Simulation summary

With r²SCAN+rVV10, we obtain for the reaction N-SiH2(NH2)* + NH3 → N-SiH(NH2)2* + H2 (co-reactant's ligand exchange; following N-H* + SiH2(NEt2)2 → N-SiH2(NEt2)* + HNEt2 and then N-SiH2(NEt2)* + NH3 → N-SiH2(NH2)* + HNEt2; the grafted Si is bonded to one NH of the surface) on β-Si3N4(0001) with respective NH2 and NH surface densities of 6.0 and 6.0 nm⁻² (1.50 nm² cell) a highest occupied level of the slab (before the step, relative to vacuum) of -4.29 eV, a lowest unoccupied level of the slab (before the step, relative to vacuum) of -0.54 eV, a highest occupied level of the slab (after the step, with any gaseous product gone, relative to vacuum) of -4.40 eV and a lowest unoccupied level of the slab (after the step, with any gaseous product gone, relative to vacuum) of -0.60 eV.